Task: estimate the HSE06 result for MgSrBaTeO₆ in P4/nmm, tetragonal.
Answer: ΔEf -2.3 eV atom⁻¹

Task: estimate the r2SCANh result for SrSc₂Se₄O₁₂ in P-1, triclinic.
Answer: ΔEf -2.0 eV atom⁻¹

Task: estimate the r2SCAN result for Ti3VC3N in R3m.
Answer: ΔEf -1.1 eV atom⁻¹

Q: What does r2SCAN give for Mg2Ag5Cd5 in C2/m?
A: The ΔEf is -0.1 eV atom⁻¹.

Task: estimate the r2SCAN result for Os₂CeSi₂ in I4/mmm, tetragonal.
Answer: ΔEf -0.8 eV atom⁻¹

Q: What does optB86b-vdW give for Bi4SnTe7 in P-3m1?
A: The ΔEf is -0.2 eV atom⁻¹.
In the lab, Bi4SnTe7 (P-3m1) shows a formation enthalpy of -255.8 kJ/mol (298 K, EMF).

Q: What does r2SCAN+U give for GdMnO3 in Pnma?
A: The ΔEf is -3.0 eV atom⁻¹.

Task: estimate the r2SCAN+U result for Mg3FeSi2O8 in Pmc21.
Answer: ΔEf -2.9 eV atom⁻¹

Task: estimate the r2SCAN+rVV10 result for ordered HgTe₀.₈S₀.₂ in R3m, rhombohedral.
Answer: ΔEf -0.1 eV atom⁻¹

Task: estimate the r2SCAN result for Chevrel-phase Mo₆NaSe₈.
Answer: ΔEf -0.7 eV atom⁻¹

Q: What does r2SCAN give for Zn₈Ni₄Ce in I4/mmm, tetragonal?
A: The ΔEf is -0.3 eV atom⁻¹.

Task: estimate the r2SCAN result for low-temperature argyrodite Cu₈GeS₆.
Answer: ΔEf -0.2 eV atom⁻¹
In the lab, it shows a formation enthalpy of -425.9 kJ/mol (α, 298 K, EMF).